FeIr2Al3 (space group P4/mmm); HSE06; largest spin moment on one atom 0.076 μB